With r2SCAN, we obtain for La2Rh4As3P (P-4m2) an electrons per atom (filled shells, As 4s) of 1.5, a band centre from the Fermi level (filled shells, As 4s) of -11.91 eV, an electrons per atom (filled shells, As 4p) of 3.4, a band centre from the Fermi level (filled shells, As 4p) of -4.22 eV, an electrons per atom (filled shells, P 3p) of 3.5 and a band centre from the Fermi level (filled shells, P 3p) of -4.28 eV. With r2SCAN, we obtain for MoPd2Pt3 (Cmmm) an electrons per atom (filled shells, Mo 4d) of 5.0, a band centre from the Fermi level (filled shells, Mo 4d) of -3.40 eV, an electrons per atom (filled shells, Pd 4d) of 9.2, a band centre from the Fermi level (filled shells, Pd 4d) of -3.20 eV, an electrons per atom (filled shells, Pt 5d) of 8.9 and a band centre from the Fermi level (filled shells, Pt 5d) of -3.71 eV. With r2SCAN, we obtain for tetragonal CoNa5O2Te (P4/mmm) an electrons per atom (filled shells, Co 3d) of 7.5, a band centre from the valence band top (filled shells, Co 3d) of -1.80 eV, an electrons per atom (filled shells, O 2p) of 5.2, a band centre from the valence band top (filled shells, O 2p) of -3.90 eV, an electrons per atom (filled shells, Te 5s) of 1.8 and a band centre from the valence band top (filled shells, Te 5s) of -10.68 eV. Calculations on Sc4AuCBi (Cmcm) with r2SCAN yield an electrons per atom (filled shells, Bi 6s) of 1.6, a band centre from the Fermi level (filled shells, Bi 6s) of -11.58 eV, an electrons per atom (filled shells, Bi 6p) of 4.0 and a band centre from the Fermi level (filled shells, Bi 6p) of -2.98 eV. With r2SCAN, we obtain for tetragonal indium aluminum fluoride (In2AlF5) (P4/mmm) an electrons per atom (filled shells, In 5s) of 1.8, a band centre from the valence band top (filled shells, In 5s) of -1.33 eV, an electrons per atom (filled shells, In 5p) of 0.4, a band centre from the valence band top (filled shells, In 5p) of -3.90 eV, an electrons per atom (filled shells, Al 3p) of 0.6 and a band centre from the valence band top (filled shells, Al 3p) of -5.58 eV. Calculations on tetragonal GdRu4Sn6 intermetallic (I-42m) with r2SCAN yield an electrons per atom (filled shells, Gd 5d) of 2.0, a band centre from the Fermi level (filled shells, Gd 5d) of -2.27 eV, an electrons per atom (filled shells, Gd 4f) of 7.1, a band centre from the Fermi level (filled shells, Gd 4f) of -5.43 eV, an electrons per atom (filled shells, Ru 4d) of 7.6 and a band centre from the Fermi level (filled shells, Ru 4d) of -1.89 eV. Calculations on hexagonal Cs2Pt (caesium platinide) (P63/mmc) with r2SCAN yield an electrons per atom (filled shells, Cs 5p) of 5.9, a band centre from the valence band top (filled shells, Cs 5p) of -9.01 eV, an electrons per atom (filled shells, Pt 5d) of 9.7 and a band centre from the valence band top (filled shells, Pt 5d) of -0.22 eV. With r2SCAN, we obtain for orthorhombic nickel platinum germanide (NiPt3Ge2) (Ibam) an electrons per atom (filled shells, Ge 4p) of 2.9 and a band centre from the Fermi level (filled shells, Ge 4p) of -5.22 eV. With r2SCAN+rVV10, we obtain for monoclinic rubidium mercury thorium iodide (Rb2Hg2ThI6) (C2/m) an electrons per atom (filled shells, Rb 4p) of 6.0, a band centre from the valence band top (filled shells, Rb 4p) of -10.79 eV, an electrons per atom (filled shells, Hg 5d) of 10, a band centre from the valence band top (filled shells, Hg 5d) of -4.70 eV, an electrons per atom (filled shells, Th 6d) of 2.3 and an electrons per atom (filled shells, Th 5f) of 0.6. Calculations on C28H26N4O4 (P-1) with r2SCAN+rVV10 yield an electrons per atom (filled shells, N 2p) of 3.5 and a band centre from the valence band top (filled shells, N 2p) of -3.90 eV. Calculations on SrEuMgWO6 (F-43m) with r2SCAN yield an electrons per atom (filled shells, Eu 5d) of 0.8, a band centre from the valence band top (filled shells, Eu 5d) of -5.62 eV, an electrons per atom (filled shells, Eu 4f) of 6.9, a band centre from the valence band top (filled shells, Eu 4f) of -0.10 eV, an electrons per atom (filled shells, W 5d) of 3.1 and a band centre from the valence band top (filled shells, W 5d) of -7.31 eV. With r2SCAN, we obtain for cubic Ta2MoIr intermetallic (Fm-3m) an electrons per atom (filled shells, Ta 5d) of 3.8, a band centre from the Fermi level (filled shells, Ta 5d) of -3.51 eV, an electrons per atom (filled shells, Mo 4d) of 5.5, a band centre from the Fermi level (filled shells, Mo 4d) of -2.82 eV, an electrons per atom (filled shells, Ir 5d) of 7.8 and a band centre from the Fermi level (filled shells, Ir 5d) of -4.46 eV. With r2SCAN+rVV10, we obtain for rhombohedral SnP2Se3S3 (R3) an electrons per atom (filled shells, Sn 5s) of 1.3, a band centre from the valence band top (filled shells, Sn 5s) of -7.91 eV, an electrons per atom (filled shells, Sn 5p) of 2.0, an electrons per atom (filled shells, P 3p) of 3.0, an electrons per atom (filled shells, Se 4p) of 4.3 and a band centre from the valence band top (filled shells, Se 4p) of -2.38 eV. With r2SCAN+rVV10, we obtain for Tl3PuSb2Se6 (C2/m) an electrons per atom (filled shells, Sb 5s) of 1.9, a band centre from the valence band top (filled shells, Sb 5s) of -8.20 eV, an electrons per atom (filled shells, Sb 5p) of 2.4, an electrons per atom (filled shells, Se 4p) of 4.5 and a band centre from the valence band top (filled shells, Se 4p) of -2.57 eV. With r2SCAN, we obtain for monoclinic strontium gallium silicide (Sr2GaSi) (P21/m) an electrons per atom (filled shells, Ga 4s) of 1.4, a band centre from the Fermi level (filled shells, Ga 4s) of -5.82 eV, an electrons per atom (filled shells, Ga 4p) of 2.9, a band centre from the Fermi level (filled shells, Ga 4p) of -1.53 eV, an electrons per atom (filled shells, Si 3p) of 3.6 and a band centre from the Fermi level (filled shells, Si 3p) of -1.77 eV. Calculations on Fe2RhPt2 (C2/m) with r2SCAN yield an electrons per atom (filled shells, Fe 3d) of 6.5, a band centre from the Fermi level (filled shells, Fe 3d) of -3.53 eV, an electrons per atom (filled shells, Rh 4d) of 8.4, a band centre from the Fermi level (filled shells, Rh 4d) of -2.61 eV, an electrons per atom (filled shells, Pt 5d) of 9.0 and a band centre from the Fermi level (filled shells, Pt 5d) of -3.71 eV.